[GGA-PBE] cubic perovskite KMnF3 [Pm-3m]: total magnetic moment per atom = 0.0 μB/atom
[GGA-PBE] ThOF2 [P21/c]: total magnetic moment per atom = 0.0 μB/atom
[r2SCAN+rVV10] Ba3Zr2O5(O2)2 [Immm]: total magnetic moment per atom = 0.0 μB/atom
[r²SCAN] LuTh2SbO4 [P4/mmm]: total magnetic moment per atom = 0.0 μB/atom
[HSE] Ra2BiNbO6 (radium bismuth niobium oxide) [Cm]: total magnetic moment per atom = 0.0 μB/atom
[r²SCAN] CaTaN2 [P63/mmc]: total magnetic moment per atom = 0.1 μB/atom
[r²SCAN] V-Os compound VOs2 [Pnma]: total magnetic moment per atom = 0.0 μB/atom
[r2SCAN+rVV10] Cs2LaReO6 [Fm-3m]: total magnetic moment per atom = 0.0 μB/atom